First-principles data

[DFT-r2SCAN] Ba3Gd4O9 (space group R32): C11 = 179 GPa, C12 = 86.9 GPa, C13 = 57.9 GPa, C33 = 193 GPa, C44 = 34.0 GPa, C14 = -2.0 GPa
[DFT-r2SCAN] LaOS (space group Cmce, no. 64): C44 = 64.6 GPa, C55 = 30.0 GPa, C66 = 29.4 GPa
[DFT-r2SCAN] Sr2Pt2In (space group Immm, no. 71): C44 = 22.1 GPa, C55 = 27.9 GPa, C66 = 38.0 GPa
[r2SCAN+rVV10] NH4B6PO10(OH)4·H2O (space group P-1, no. 2): C24 = 1.3 GPa, C25 = 7.7 GPa, C26 = -16.8 GPa, C34 = -8.0 GPa, C35 = 24.8 GPa, C36 = -13.5 GPa
[r2SCAN+rVV10] C24H24CuN6O8S2 (space group P-1, no. 2): C11 = 31.7 GPa, C12 = 20.8 GPa, C13 = 27.2 GPa, C22 = 33.7 GPa, C23 = 15.0 GPa, C33 = 123 GPa
[DFT-r2SCAN] FeSbSe (space group P21/c, no. 14): C46 = -19.7 GPa
[DFT-r2SCAN] TiVAl (space group P63/mmc, no. 194): C11 = 254 GPa, C12 = 82.8 GPa, C13 = 33.7 GPa, C33 = 228 GPa, C44 = 76.0 GPa
[r2SCAN+rVV10] C4H12Cl4N2Pt (space group Cmce, no. 64): C44 = 4.1 GPa, C55 = 11.1 GPa, C66 = 1.6 GPa
[DFT-r2SCAN] Ca3Hf2ZrN6 (space group C2/m, no. 12): C46 = 3.1 GPa
[DFT-r2SCAN] Ca2LaNi6Zn9 (space group P6/mmm): C11 = 146 GPa, C12 = 70.5 GPa, C13 = 70.0 GPa, C33 = 166 GPa, C44 = 40.4 GPa
[DFT-r2SCAN] TiCuGe (space group I4/mmm, no. 139): C11 = 234 GPa, C12 = 118 GPa, C13 = 82.8 GPa, C33 = 280 GPa, C44 = 70.7 GPa, C66 = 133 GPa
[r2SCAN+rVV10] lithium hydrogen sulfate (space group P21/c, no. 14): C11 = 25.2 GPa, C12 = 16.6 GPa, C13 = 14.5 GPa, C22 = 68.5 GPa, C23 = 22.2 GPa, C33 = 52.9 GPa